DFT results

Formula, System, Functional, Average DOS within approximately ±0.2 eV of the Fermi level [states/eV per atom]
L12 Rh3Ti, "(111) facet, film thickness 11.0 Å", r2SCAN+SOC, 0.949